According to HSE06-D3(BJ)//r2SCAN+rVV10, the reaction O-H* + acetone → O-(acetone·H)* on amorphous Al2O3 with 7.2 OH/nm² (1.11 nm² cell) (remark: r2SCAN+rVV10 missed its lab check on barriers; one patch of a glass that a learned potential made; the slab has a lower form) has an energy of the transition state with respect to the separated reactants of 0.13 eV.